Calculated properties

At the ωB97M-V/SMD//B3LYP-D4 with 12 explicit outer waters level, [Ru(HSO4)(H2O)5]⁺(aq) = [Ru(SO4)(H2O)5](aq) + H⁺(aq) (ligand, in any protonation state: sulfate) (remark: this method missed its lab check; the method's mean absolute error on like measurements is 1.6 log units) shows a pK_a at 25 °C of -0.5 and a standard reaction free energy ΔG° at 25 °C of -2.8 kJ mol⁻¹.

According to r2SCAN-D4/SMD//B3LYP-D4 with no outer waters and a literature proton hydration energy, the aqueous ionization of [Sn(NO3)(H2O)3]⁺ to [Sn(NO3)(OH)(H2O)] and H⁺ accompanied by H2O loss (ligand, in any protonation state: nitrate) (remark: the same calculation in ωB97M-V/SMD missed its lab check; the method's mean absolute error on like measurements is 4.0 log units) has a pK_a at 25 °C of -0.2.

At the LC-ωPBE-D3(BJ)/SMD//B3LYP-D4 with no outer waters and a literature proton hydration energy level, the aqueous ionization of [La(SO4)(H2O)8]⁺ to [La(SO4)(OH)(H2O)6] and H⁺ accompanied by H2O loss (ligand, in any protonation state: sulfate) (remark: the same calculation in ωB97M-V/SMD missed its lab check; the method's mean absolute error on like measurements is 4.1 log units) shows a pK_a at 25 °C of 13.3.

According to DLPNO-CCSD(T)/CBS//B3LYP-D4 plus ωB97M-V/SMD solvation with no outer waters and a literature proton hydration energy, the aqueous equilibrium [Sc(SO4)(H2O)5]⁺ + H2O ⇌ [Sc(SO4)(OH)(H2O)5] + H⁺ (ligand, in any protonation state: sulfate) (remark: the same calculation in ωB97M-V/SMD missed its lab check; the method's mean absolute error on like measurements is 4.4 log units) has a pK_a at 25 °C of 8.7.

According to r2SCAN-D4/SMD//B3LYP-D4 with no outer waters and a literature proton hydration energy, the aqueous equilibrium [As(C2H4NO2)(OH)2] + H2O ⇌ [As(C2H4NO2)(OH)3]⁻ + H⁺ (ligand, in any protonation state: glycinate) (remark: the same calculation in ωB97M-V/SMD missed its lab check; the method's mean absolute error on like measurements is 4.0 log units) has a pK_a at 25 °C of 8.6.